DFT results

HfZrO4 (Pc), Sc on Hf's site next to Sc on Hf's site, polar orthorhombic phase, Hf and Zr in alternate (001) planes, charge -1, spin 1/2, about C1 symmetry, nucleus: Zr with 7 O at 2.04 to 2.25 Å, 2.25 Å from the atom with the most spin by HSE (remark: this charge is never the stable one; the isotropic part lacks core polarization) => ⁹¹Zr dipolar hyperfine term T (A∥ = a_iso + 2T) 0.25 MHz
monoclinic ZrO2 (P21/c), Mg on Zr's site next to interstitial H, charge 0, spin 1/2, about C1 symmetry, nucleus: Zr with 7 O at 2.08 to 2.19 Å, 2.08 Å from the atom with the most spin by HSE (remark: this charge is never the stable one; the isotropic part lacks core polarization) => ⁹¹Zr dipolar hyperfine term T (A∥ = a_iso + 2T) -0.59 MHz